At the r²SCAN+rVV10 level, a neutral Co interstitial in Zr6CoAs2 in P31m (27-atom cell) shows a density of states within about 0.4 eV of the Fermi level of 0.744 states/eV per atom.

According to DFT-PBEsol, neutral Zn on the Al site in BaZn2Al in R-3m (32-atom cell) has a density of states within about 0.4 eV of the Fermi level of 0.636 states/eV per atom.

At the DFT-HSE06 level, Ti2MoAl8Ni in P3m1 shows a density of states within about 0.4 eV of the Fermi level of 0.382 states/eV per atom.

According to rMS-RPBEl, Zn substituting for Ga (5-fold site) in Sr2Pd4AuGa3 in P-4m2 (16.7% Zn) has a density of states within about 0.4 eV of the Fermi level of 0.440 states/eV per atom.

At the DFT-r2SCAN level, a neutral O vacancy (site 1 of 2) in FeZnSn2O6 in R3 (40-atom cell) (remark: doubtful: the cells may differ in a second way, such as a distortion that only some of them made, so their differences needn't come from the stated change) shows a density of states within about 0.4 eV of the Fermi level of 0.125 states/eV per atom and a spin polarisation near the Fermi level of -84.17 %.

According to DFT-PBEsol, Li replacing Al in PdAl2 in Fm-3m (1 in 32) (remark: doubtful) has a density of states within about 0.4 eV of the Fermi level of 0.361 states/eV per atom.

At the DFT (LDA) level, Y5Co2Cu in Fmmm shows a density of states within about 0.4 eV of the Fermi level of 1.111 states/eV per atom.

At the DFT-PBEsol level, Ge replacing Cu in orthorhombic SrCuO2 (1 in 8) shows a density of states within about 0.4 eV of the Fermi level of 0.197 states/eV per atom.

At the SCAN+rVV10 level, RuAl6 in Cmcm shows a density of states within about 0.4 eV of the Fermi level of 0.275 states/eV per atom.

At the optB88-vdW level, Ru2B3 in P6_3/mmc shows a density of states within about 0.4 eV of the Fermi level of 0.211 states/eV per atom.

According to DFT-HSE06, Pd3Se4 in I4_1/amd has a density of states within about 0.4 eV of the Fermi level of 0.338 states/eV per atom.

According to HSEsol, Ti2Mo6CN3 in C2 has a density of states within about 0.4 eV of the Fermi level of 0.353 states/eV per atom.

At the HISS level, Co substituting for In (site 1 of 2) in In3Te4 in R-3m (1 in 12) shows a density of states within about 0.4 eV of the Fermi level of 0.249 states/eV per atom.

At the r²SCAN+SOC level, Al replacing In (site 3 of 3) in Sc3In5 in Cmmm (1 in 20) shows a density of states within about 0.4 eV of the Fermi level of 0.569 states/eV per atom.

According to DFT (LDA), Se substituting for N in Ti2InN in P63/mmc (1 in 8) has a density of states within about 0.4 eV of the Fermi level of 0.594 states/eV per atom.

At the DFT-r2SCAN level, rock salt americium monophosphide shows a density of states within about 0.4 eV of the Fermi level of 2.062 states/eV per atom, a spin polarisation near the Fermi level of 96.01 %, a shear modulus (Hill average) of 48.49 GPa, a Young's modulus (Hill average) of 118.2 GPa, an elastic constant C11 of 179.8 GPa and an elastic constant C12 of 15.09 GPa.

At the DFT-HSE06 level, Mn substituting for Ti (site 2 of 3) in Ti5Ru6Zn in C2/m (1 in 10) shows a density of states within about 0.4 eV of the Fermi level of 0.346 states/eV per atom, a spin polarisation near the Fermi level of -0.79 %, a net spin moment of the cell of 2.709 μB and a largest spin moment on one atom of 3.793 μB.

According to DFT-PBEsol, neutral P on the Hf site in HfZr3P4 in Pm-3m (32-atom cell) has a density of states within about 0.4 eV of the Fermi level of 0.447 states/eV per atom.

According to DFT-PBEsol, Al substituting for Zr (site 2 of 2) in Zr2Ta2WC5 in Cm (1 in 6) has a density of states within about 0.4 eV of the Fermi level of 0.280 states/eV per atom.

According to HSE12s, Zr3C2Si in P6_3/mmc has a density of states within about 0.4 eV of the Fermi level of 0.253 states/eV per atom.

According to GFN1-xTB (tight binding), I replacing Se (next to 1 Nb and 2 Zr) in a sheet of Zr2NbSe6 (1 in 18) (remark: doubtful: the cells may differ in a second way, such as a distortion that only some of them made, so their differences needn't come from the stated change) has a density of states within about 0.4 eV of the Fermi level of 0.696 states/eV per atom.

At the LAK level, K substituting for Rb in RbBi2 in Fd-3m (12.5% K) (remark: doubtful: the k-mesh, or the interpolation on it, may be too coarse) shows a density of states within about 0.4 eV of the Fermi level of 0.277 states/eV per atom.

According to DFT-r2SCAN, Cd replacing Mn in MnBiO4 in Cmmm (1 in 4) has a density of states within about 0.4 eV of the Fermi level of 0.167 states/eV per atom, a spin polarisation near the Fermi level of 28.06 %, a net spin moment of the cell of 9.809 μB and a largest spin moment on one atom of 3.264 μB.

According to r²SCAN+SOC, Ge replacing Al in Mg6ZnAl in P-6m2 (1 in 6) has a density of states within about 0.4 eV of the Fermi level of 0.346 states/eV per atom.

At the r²SCAN-L level, Pd7In in Fm-3m shows a density of states within about 0.4 eV of the Fermi level of 1.187 states/eV per atom.

According to DFT-r2SCAN, Au replacing Nb in C15 NbCr2 in Fd-3m (1 in 8) has a density of states within about 0.4 eV of the Fermi level of 0.896 states/eV per atom.

At the TASK level, Sc3Ru4In in C2/m shows a density of states within about 0.4 eV of the Fermi level of 0.752 states/eV per atom.

At the AM05 level, Ni substituting for Ag in Au6Ag in P4/mmm (1 in 4) shows a density of states within about 0.4 eV of the Fermi level of 0.314 states/eV per atom.

According to revTPSS, ZrTi3C3N in R3m has a density of states within about 0.4 eV of the Fermi level of 0.201 states/eV per atom.

According to optB88-vdW, α-TiAu has a density of states within about 0.4 eV of the Fermi level of 0.623 states/eV per atom.

At the DFT (LDA) level, a neutral C interstitial defect in VNbMo2O10 in P4mm (28-atom cell) shows a density of states within about 0.4 eV of the Fermi level of 0.259 states/eV per atom, a spin polarisation near the Fermi level of 1.17 %, a net spin moment of the cell of 1.145 μB and a largest spin moment on one atom of 0.556 μB.

At the SOGGA level, Ni substituting for Cr (next to 2 Cr and 6 V) in V3Cr3Mn2 in Pmmm (1 in 12) shows a density of states within about 0.4 eV of the Fermi level of 0.733 states/eV per atom.